SiF4 (I-43m, No. 217) by r2SCAN+rVV10 => lattice energy 41.6 kJ/mol, lattice energy without the dispersion term 22.0 kJ/mol